Computed values

[transition-state theory on rev-vdW-DF2 with r2SCAN+rVV10's prefactor] Na monomer on bare TaC(100) (remark: the same calculation in r2SCAN+rVV10 missed its lab check on barriers; the program warned about an electronic state; only a scale, as the barrier is under 3 kT): per-path rate constant for hopping in the lowest-barrier direction at 250 °C = 1.3e+11 s⁻¹, per-path rate constant for hopping in the lowest-barrier direction at 400 °C = 2.2e+11 s⁻¹
[PBEsol on HSE06 geometries] HfO2 (Pca21, #29), scandium–hydrogen complex (Sc_Hf–H_i), charge -1, spin 1/2, about C1 symmetry, nucleus: Hf with 7 O at 2.03 to 2.27 Å, 4.71 Å from the atom with the most spin (remark: this charge is never the stable one; the electron may be partly the host's own): integrated spin magnetization in the atom's Voronoi volume = 0.007 electrons
[CCSD(T) with measured sublimation enthalpies] reaction Ir(hfac)(CO)2(g) + BH3(g) → Ir(s) + BH2OC(CF3)(CHC(CF3)(O))(g) + 2 CO(g) + 1/2 H2(g), hfac: hexafluoroacetylacetonate: 298 K reaction enthalpy = -0.71 eV
[r2SCAN molecular dynamics] initially bare β-Si3N4(10-10), then modified (2 N replaced by 3 O: 3.0 per nm²), recoil ejection of SiO from the surface, kick along the outward normal to the group SiO as a whole with ligands that it shared with its neighbours, which has 2 Si-N, 1 Si-O and 1 O-Si bonds to the surface and whose Si lies 0.88 Å below the highest atom, 1.32 nm² cell at 0 K, one trajectory after a recoil of 13.9 eV, the departing fragment being the kicked atoms with any ligands that hung on them, less any that have broken away: surface-normal kinetic energy of the escaping fragment at 7.15 fs = 10.72 eV, surface-normal kinetic energy of the escaping fragment at 15.75 fs = 6.25 eV, surface-normal kinetic energy of the escaping fragment at 27.02 fs = 3.11 eV, surface-normal kinetic energy of the escaping fragment at 43.82 fs = 1.66 eV, surface-normal kinetic energy of the escaping fragment at 63.62 fs = 1.03 eV, surface-normal kinetic energy of the escaping fragment at 86.82 fs = 1.14 eV
[LC-ωPBE-D3(BJ)/SMD//B3LYP-D4] aqueous cleavage of the Si-Si bond of SiF-Si across the dimer of a nine-atom cage cut from Si(100) and capped with H (a cluster model of silicon) by water, associative pathway in pure water, 3 extra explicit H2O (remark: this method missed its lab check): Gibbs energy of activation at 25 °C taken as the largest increase from the reactants or any preceding minimum = 82.4 kJ/mol, base-10 logarithm of the per-bond Eyring rate (s⁻¹) in neat water at 25 °C = -1.6
[r²SCAN] GaN (wurtzite), Ca content 25% and Ge content 25% of cation sites, fully relaxed, one Ga24Ca12Ge12N48 SQS, uniform switching through the layered hexagonal (P6_3/mmc) structure (remark: not checked against measurements): energy barrier to polarisation reversal, ΔE_b = 348.4 meV per formula unit, reaction energy of polarization switching, E_final − E_initial, without dopant rearrangement = 8.9 meV per formula unit, spontaneous polarization P_s (half the switched charge along c) = 118.0 μC/cm2
[HISS] an O vacancy with added N near the interface of amorphous Al2O3 on bixbyite In2O3(001), 2.4 Å into the bixbyite In2O3 from interface 1 (remark: one site in one model; includes a wider rearrangement of the stack; not checked against measurements): binding energy E_b referenced to an isolated N atom, positive for a bound state, with the defect charge unchanged at +2 = 1.23 eV
[r²SCAN] TaN (P-62m), interstitial S, most stable site, S takes a site of N and pushes that atom out, S next to 5 Ta and 6 N, host N displaced off the lattice sites: shortest S-Ta interatomic distance = 2.26 Å, shortest S-N interatomic distance = 2.33 Å, S offset from the closest perfect-lattice N position (a vacancy) = 0.13 Å
[GGA-PBEsol] diffusion of the pair of substitutional P and a vacancy on Ni sites along the Σ5 (210)[001] symmetric tilt grain boundary in CsCl-type NiAl (remark: not checked against measurements; the defect's lowest form includes an antisite, and might come apart; a path might leave an antisite behind; a lower path may exist): activation energy for migration along [001] = 1.11 eV, activation energy for migration along [1-20] = 2.29 eV, migration barrier along the easiest direction, referenced to bulk = -0.84 eV, migration barrier in the easiest direction minus the bulk's, plus the segregation energy = -2.42 eV
[r2SCAN+rVV10] NaCl-type GaN with 4.17% Ca and 4.17% Sn substitution on the cation sublattice, fully relaxed, single Ga44Ca2Sn2N48 SQS: volume/cation = 19.30 Å³
[r2SCAN molecular dynamics] Sb2Te3, struck Sb lattice atom, tetradymite structure, recoil atom with 6 Te bonds, 140-atom supercell at 0 K, r2SCAN+rVV10 equilibrium lattice, kicked along [-0.07 1 -0.93 -0.04], 44° off the nearest bond, line of flight 2.0 Å from the Sb atom 3.8 Å ahead, one trajectory, recoil energy 9.95 eV: excess potential energy over the defect-free crystal at t = 8.03 fs = 0.23 eV, excess potential energy over the defect-free crystal at t = 10.9 fs = 0.43 eV, excess potential energy over the defect-free crystal at t = 16.73 fs = 1.04 eV, excess potential energy over the defect-free crystal at t = 22.79 fs = 1.88 eV, excess potential energy over the defect-free crystal at t = 36.19 fs = 3.52 eV, excess potential energy over the defect-free crystal at t = 52.06 fs = 3.76 eV
[ωB97M-V//ωB97X-D3(BJ)] silylation channel of the gas-phase Ti(CH3)Cl3 + SiHCl3 reaction leading to Ti(SiCl3)Cl3 + CH4: Eckart transmission coefficient for the highest-energy transition state at 100 °C = 2.1, Eckart transmission coefficient for the highest-energy transition state at 200 °C = 1.5, Eckart transmission coefficient for the highest-energy transition state at 300 °C = 1.3, Eckart transmission coefficient for the highest-energy transition state at 400 °C = 1.2
[rev-vdW-DF2] Zr(cyclo[CCHCHCHCH])Cl3 adsorbed on Al-terminated D023-ZrAl3(110): Bader net charge Q_ads = -2.10 e, adsorbate-induced work function change, one adsorbate per 1.47 nm² = -0.22 eV, highest adsorbate normal-mode frequency (harmonic approximation) = 3142 cm-1
[LAK on r2SCAN geometries] InAlP2(P-4m2):C_P 6.25%, 1.4×10²¹ cm⁻³, atomically ordered alloy, neutral dopants on a regular lattice, r2SCAN cell of the dopant-free crystal, SOC off (remark: not checked against measurements): valence band maximum relative to the Fermi level in the undoped crystal with the same hole density and a uniform neutralising background = 0.279 eV
[LAK on r2SCAN geometries] a-GaZnO (Ga:Zn = 2:1), Zn atom (bonded to 4 O; 3.32 Å from the defect) at interstitial H (charge +1; as a hydroxyl; nearest metals Zn at 2.4 Å, Ga at 2.5 Å, Ga at 2.8 Å, Ga at 2.8 Å and Ga at 2.9 Å) (remark: such values missed their lab check; a learned potential made the glass; includes a lasting rearrangement of the glass): ⁶⁷Zn quadrupolar coupling constant C_Q = -17.8 MHz
[HSE] 2H-MoS2 (P63/mmc), I on S's site (remark: this method missed its lab check): lowest charge state that is stable = 0.00 e